Task: estimate the r2SCAN+rVV10 result for polar orthorhombic (Pca21) Hf0.5Zr0.5O2 with La on 6.25% of the cation sites and compensating vacancies on 1.56% of the O sites ((001) film at +2% biaxial strain, one quasi-random Hf15Zr15La2O63 cell, single domain, axis 1 the long one and 3 along the polarization as counted from fluorite) (remark: not checked against measurements).
Answer: elastic stiffness C44 81 GPa, elastic stiffness C55 61 GPa and elastic stiffness C66 91 GPa